Q: What does r2SCAN-D4/SMD//B3LYP-D4 give for the aqueous cleavage of the Si-O bond of Si(OSiH3)2(NH2)-OSiH3 (a cluster model of silicon oxynitride) by OH⁻ (3 further explicit waters, etchant at 1 mol/L, associative path) (remark: this method missed its lab check; the change with temperature is unreliable)?
A: The log10 of the Eyring rate per bond in s⁻¹ (80 °C, 1 mol/L of etchant) is 4.8.

Q: What does PBE0-D3(BJ)//ωB97X-D3(BJ) give for the gas-phase dissociative electron attachment e⁻ + NiCp2 → NiCp + Cp⁻ (remark: not checked against measurements)?
A: The thermochemical threshold energy at 0 K is 1.75 eV.